Simulation summary

With HSE06, we obtain for Ge₅N₈Si (Pm) (remark: doubtful: it includes the strain energy of another functional's geometry) a ΔH_mix relative to Si₃N₄ (P63/m) and Ge₃N₄ (P63/m) of 10.40 meV/atom. Calculations on Si3Ge3N8 (Pm) with PBE (remark: doubtful: it includes the strain energy of another functional's geometry) yield a ΔH_mix relative to Si₃N₄ (P63/m) and Ge₃N₄ (P63/m) of 14.70 meV/atom.